First-principles data

| Compound | Symmetry | System | Method | Remark | Result |
|---|---|---|---|---|---|
| SnO2(110) (rutile, fluorinated, F coverage 9.3 nm⁻²) | - | reaction Sn(CO)* + 4 F* → Sn vacancy + SnF4(CO)(g) at a top Sn atom (originally bonded to 5 O and 1 F), surface area of 1.29 nm² per cell | rev-vdW-DF2//r2SCAN+rVV10 | not checked against measurements; a state may be metastable; sensitive to the slab's thickness | desorption energy of the volatile etch product 3.21 eV |
| cyclic adsorbate cyclo[CCCHCH(O)CH] on a Rh(100) slab | - | - | rev-vdW-DF2 | - | net adsorbate charge (Bader partitioning of the electron density) -0.89 e; change in work function due to adsorption of one adsorbate per 1.16 nm² -0.40 eV; harmonic ν_max of the adsorbate 3072 1/cm |
| a-InGaZnO4 (cooling rate 3 K/ps) | - | In atom (bonded to 5 O; 2.90 Å from the defect) at an O vacancy (charge +2; the missing O was bonded to 1 Ga and 2 Zn; nearest metals Zn at 2.1 Å, Ga at 2.1 Å, Zn at 2.9 Å, In at 2.9 Å and Ga at 3.1 Å) | r2SCAN meta-GGA | such values missed their lab check, which had only other elements; a learned potential made the glass; includes a lasting rearrangement of the glass | ¹¹⁵In C_Q 171 MHz; EFG asymmetry parameter η 0.27 |
| SiO2/4H-SiC(1-100) stack | - | O atom (bonded to 2 Si at 1.63 to 1.65 Å with an angle of 124°; 3.1 Å from the defect's centre; 0.3 Å into the amorphous SiO2 from the interface) at interstitial H (charge -1; 1.2 Å into the amorphous SiO2 from the interface) in a stack | HSE06 hybrid DFT | one small model of the interface; its carriers may lie in a trap of the stack's own; atoms move off their sites; the H stays a proton, with its electrons on the stack's own atoms | IAO atomic charge of oxygen in the electronic ground state -0.88 e |
| anatase TiO2 with 1 Sc for Ti and 1 P for Ti in 16 formula units | - | lowest arrangement found, stress-free | DFT (PBEsol) | the same calculation in r2SCAN+rVV10 missed its lab check; these methods wrongly put other TiO2 phases below rutile | ΔE vs. rutile -59.8 meV per formula unit |
| hydroxylated monoclinic ZrO2 (-111) facet with 4.5 μ-OH groups per nm² | - | C atom (bonded to 3 H and N; one of 2 alike) of intact adsorbed HNMe2, adsorption density 0.75 nm⁻² | r2SCAN ΔSCF on r2SCAN+rVV10 geometries | not checked against measurements | C 1s binding energy shift with respect to C bonded to 3 H and N in gas-phase dimethylamine -0.76 eV; initial-state part of the C 1s shift (relative to C bonded to 3 H and N in gaseous HNMe2) 0.65 eV; final-state (screening) part of the C 1s shift (relative to C bonded to 3 H and N in gaseous HNMe2) -1.41 eV |
| surface reaction between Al(CH3)3* and PtF6* giving Al(CH3)3F* and PtF5* on platinum (111) | - | - | harmonic transition-state theory on rev-vdW-DF2 | this method missed its lab check on barriers; a bond is so stretched that an adsorbate may be little more than its pieces; only an estimate, as no saddle converged | base-10 logarithm of the per-site forward rate constant in s⁻¹ at 200 °C and unit coverages 13.0; base-10 logarithm of the per-site forward rate constant in s⁻¹ at 300 °C and unit coverages 13.1; base-10 logarithm of the per-site forward rate constant in s⁻¹ at 400 °C and unit coverages 13.1; log10 kb (s⁻¹ per site, unit coverages) at 300 °C -3.9 |
| reaction Cu(hfac)(vtms)* → Cu(hfac)* + vtms* on Al/Cu-terminated η2-CuAl(001) (axes b < c < a) | - | hfac: hexafluoroacetylacetonate, vtms: vinyltrimethylsilane, SiC5H12 | r2SCAN+rVV10//rev-vdW-DF2 | the same calculation in rev-vdW-DF2 missed its lab check; it probably has a faster way to split; only an estimate, as no saddle converged | activation barrier relative to the adsorbed reactant 0.68 eV; energy of the activated complex relative to the reactant in the gas phase -3.31 eV |
| a-In-Ga-O (cation ratio In:Ga = 1:1) | - | O atom (bonded to 3 In and 1 Ga; 2.61 Å from the defect) at an O vacancy (charge +2; the missing O was bonded to 3 In and 1 Ga; nearest metals In at 2.1 Å, Ga at 2.2 Å, In at 2.3 Å, In at 2.6 Å and Ga at 3.4 Å) | LAK on r2SCAN geometries | such values missed their lab check; a learned potential made the glass | C_Q(¹⁷O) 2.20 MHz |
| zinc-blende AlSb | - | Re replacing Al (Re_Al) | HSE06 hybrid DFT | spin-orbit coupling matters here, and is left out; less sure for a partly filled d or f shell | donor level (+/0) above Ev 0.25 eV; donor level (+/0) below Ec 1.50 eV; acceptor level (0/−) above Ev 1.39 eV; acceptor level (0/−) below Ec 0.37 eV |
| gallium dangling bond back-bonded to three arsenic atoms near the interface of HfO2 with the (110) surface of GaAs | - | 1.0 Å into the GaAs from interface 1, the upper (110) face of GaAs against HfO2, total charge 0, reaction: Ga• + H2O → Ga-OH + H | r2SCAN meta-GGA | one path at one site in one model; the released atom ends up bonded, not free; may include a change elsewhere in the stack; the reactants have a lower arrangement; only H's modes are counted; not checked against measurements | zero-point energy correction to the forward activation energy, with hydrogen -0.201 eV; zero-point vibrational energy (ZPVE) correction to the forward barrier height, deuterium case -0.142 eV; zero-point vibrational energy correction to the reverse activation barrier, ordinary hydrogen (¹H) -0.044 eV; zero-point contribution to the barrier of the back reaction with deuterium -0.031 eV; change in reaction energy due to zero-point energy, for hydrogen -0.157 eV; zero-point energy contribution to ΔE of reaction, with deuterium -0.111 eV |
| cubic diamond (C) | - | substitutional O neighboring substitutional O (O_C–O_C), charge -1, spin 1/2, about Cs symmetry, nucleus: C with 4 C at 1.49 to 1.55 Å, 1.49 Å from the atom with the most spin | r2SCAN on HSE06 geometries | in a test radical the isotropic part was over 25% off the all-electron value | A_iso(¹³C) -22.9 MHz; ¹³C anisotropic hyperfine parameter b (A∥ = a + 2b) 0.93 MHz |
| an intermediate of the gas-phase ligand exchange ReCl5 + AlH(CH3)2 → ReHCl4 + Al(CH3)2Cl | - | triplet, with both the old and the new bonds, off the path | PBE0-D3(BJ)//ωB97X-D3(BJ) | not checked against measurements; strong spin-orbit coupling is left out | relative enthalpy at 298 K (vs. separated reactants) -165.3 kJ/mol |
| a-Ga-Zn-O (cation ratio Ga:Zn = 1:2) | - | Zn atom (bonded to 4 O; 3.77 Å from the defect) at an O vacancy (charge 0; the missing O was bonded to 3 Ga; nearest metals Ga at 1.4 Å, Ga at 1.7 Å, Ga at 2.4 Å, Zn at 3.4 Å and Zn at 3.7 Å) | r2SCAN meta-GGA | such values missed their lab check; a learned potential made the glass; includes a lasting rearrangement of the glass | zinc-67 quadrupolar coupling C_Q -14.1 MHz; EFG asymmetry parameter η 0.74 |
| β-Ga2O3 | No. 12 | Be replacing Ga neighboring an interstitial Li atom (Be_Ga–Li_i), charge 0, on the Ga site with 4 O at 1.84 to 1.87 Å, atom: Li with 4 O at 1.79 to 1.94 Å, 1 Ga at 2.26 Å and 1 Be at 2.27 Å, part of the defect | PBEsol ΔSCF on r2SCAN geometries | such values missed their lab check, which had only other elements | Li 1s XPS chemical shift vs. Li on the Ga site (q = -2) 1.27 eV |
| the aqueous half-reaction [TiF(OH)4]⁻ + H2O + H⁺ + e⁻ ⇌ [TiF(OH)3(H2O)2]⁻ | - | - | ωB97M-V/C-PCM//B3LYP-D4 with no outer waters | the same calculation in ωB97M-V/SMD missed its lab check | standard electrode potential relative to the standard hydrogen electrode (SHE) -0.68 V |
| interstitial oxygen near the interface between amorphous Al2O3 and the underlying amorphous In3GaZn2O8 | - | 6.2 Å into the amorphous In3GaZn2O8 layer from interface #2, charge-+2 geometry bonded to 1 In + 2 O, charge--2 geometry bonded to 2 In + 1 Zn | HISS | one site in one model; the defect moves or rebonds away from this site; not converged with the cell's size; its depth differs with its charge; the same calculation in HSE06 missed its lab check | effective U for charge state -1 -0.60 eV |
| OH-covered wurtzite ZnO(0001) with 5.6 bridging OH groups per nm² | - | reaction O-H* + AlMe2(OiPr) → O-AlMe(OiPr)* + CH4 (first ligand exchange), A = 1.08 nm² per surface cell | r2SCAN+rVV10 | this method missed its lab check on barriers; the polar slab has an unscreened field | transition-state energy relative to an intermediate 1.07 eV; transition-state energy relative to the separated reactants -2.40 eV; reverse barrier relative to an intermediate state 1.56 eV |
| gaseous SiF3(iPr-amd) | - | name: (N,N'-diisopropylacetamidinato)trifluorosilane | ωB97X-D3(BJ) | - | shortest distance from the central silicon atom to a ligand fluorine atom 1.607 Å; longest centre–ligand distance r_max(Si–F) 1.628 Å; shortest distance from the central silicon atom to a ligand nitrogen atom 1.797 Å; longest centre–ligand distance r_max(Si–N) 1.975 Å; θ_min(F–Si–F) 97 deg; largest F–Si–F bond angle 114 deg |
| single Ca atom on S-deficient freestanding monolayer 1T-SnS2, one S atom removed from the top surface | - | - | r2SCAN+rVV10 | not checked against measurements; a trap on the path costs more to leave; from below, a trap on the path costs more to leave | Ea for penetration of the sheet from above, from the landing site 1.25 eV; through-sheet diffusion barrier from below, starting at the landing site 1.72 eV |
| a-In-Ga-O (cation ratio In:Ga = 1:5) | - | O atom (bonded to 1 In and 2 Ga; 3.22 Å from the defect) at interstitial H (charge +1; as a hydroxyl; nearest metals Ga at 2.4 Å, In at 2.6 Å, Ga at 2.7 Å, Ga at 2.9 Å and Ga at 3.0 Å) | r2SCAN meta-GGA | not checked against measurements; a learned potential made the glass; without the cell's charged background, about 0.2 eV higher per unit of positive charge; with the core hole its sign may differ | initial-state chemical shift of the O 1s binding energy from its mean in the defect-free film -0.18 eV; ΔEB(O 1s, initial state) with respect to the same site in the defect-free cell 0.17 eV |
| amorphous In-Ga-Zn oxide (In:Ga:Zn = 3:2:1) | - | Ga atom (bonded to 4 O; 3.48 Å from the defect) at an O vacancy (charge +2; the missing O was bonded to 1 In, 2 Ga and 1 Zn; nearest metals Zn at 2.4 Å, Ga at 2.5 Å, In at 2.8 Å, Ga at 2.9 Å and Ga at 3.5 Å) | LAK on r2SCAN geometries | such values missed their lab check; a learned potential made the glass | quadrupole interaction constant C_Q of the ⁷¹Ga nucleus 3.3 MHz |
| regular Si-Si bond near the interface of SiO2 on relaxed Si0.25Ge0.75(001) | - | 0.7 Å into the Si0.25Ge0.75 from interface 2, total charge 0, reaction: Si-Si + H2O → Si-OH + H-Si | HSE06 hybrid DFT | one path at one site in one model; the bonds that change differ from those named; not checked against measurements | saddle-point energy relative to the neutral site and H2O at infinite separation 2.12 eV; final-state energy on the reaction path, measured from the unreacted neutral site and isolated H2O 0.58 eV |
| a-Ga-Zn-O (cation ratio Ga:Zn = 2:1) | - | Ga atom (bonded to 4 O; 3.41 Å from the defect) at an O vacancy holding two H (charge +2; as one H on metal and a hydroxyl; the missing O was bonded to 2 Ga and 1 Zn; nearest metals Zn at 1.7 Å, Ga at 1.8 Å, Ga at 3.1 Å, Ga at 3.3 Å and Ga at 3.3 Å) | r2SCAN meta-GGA | such values missed their lab check; a learned potential made the glass; includes a lasting rearrangement of the glass | quadrupole interaction constant C_Q of the ⁷¹Ga nucleus 16.5 MHz; EFG asymmetry parameter η 0.87 |